Calculated properties

formula, space group, case, functional, PBEsol equilibrium volume [A^3/atom], PBEsol formation energy [eV/atom]
Hf3Zr2BSb3, "P63/mcm, No. 193", compare: elements, GGA-PBEsol, 19.14, -0.764